First-principles data

When Ge₃Sb₄ (P6₃/m) is calculated with PET-OMAD-S (machine-learned potential), the elastic stiffness constant C44 is 12.98 GPa, the polycrystalline Poisson's ratio ν (Hill average) is 0.347, the longitudinal sound velocity vl (polycrystalline) is 2.865 km/s, the polycrystalline transverse sound velocity is 1.386 km/s and the Debye temperature from elastic wave velocities is 145.7 K.